Calculated properties

When hexagonal ordered Ga0.5Al0.5N in P-6m2 is calculated with PBE, the lowest Γ-point phonon frequency excluding acoustic modes (imaginary reported as negative) is -322.4 cm^-1.
We ran PBEsol on InAlO3 in Cm (-0.8% biaxial strain in the (010) plane) and found that its theoretical energy gap is 2.08 eV.
We ran PBE on orthorhombic FePtPdNi in Cmmm ((001) biaxial strain, ε∥ = +1.5%, ε⊥ = 0) and found that its theoretical energy gap is 0.00 eV.
We ran PBE on Sr2TiNbO6 in P4/mmm and found that its D(E) averaged from about 0.2 eV below to about 0.2 eV above EF is 0.206 states/eV per atom.